Computed values

compound  system  functional  remark  Cr 2p3/2 binding energy (referenced to the vacuum level of the adsorbate-free surface, calibrated to one measured line) [eV]
α-cristobalite SiO2(101) with 4.9 single silanols per nm²  Cr atom (in C5CrO5; bonded to 5 C, and to O of the surface) of the adsorbed product of the step Cr(CO)6 → Cr(CO)5* + CO, coverage 0.61 per nm²  r²SCAN ΔSCF on r²SCAN+rVV10 geometries  its lab check passed, but had no case like this; its calibration, in a metal, may not carry over; the product may have lower forms; less sure for a transition metal in a compound  580.52